{"compound": "monoclinic YSc4AlN6", "space_group": "#6", "system": "point defect Hf_Sc (site 4 of 4), 1-in-16 replacement", "method": "r²SCAN", "cell length a [Å]": 4.579, "unit cell dimension b [Å]": 4.549, "c-axis lattice parameter [Å]": 7.062, "average distance from the impurity site to the 6 nearest atoms [Å]": 2.226, "volume change per atom [%]": 0.293}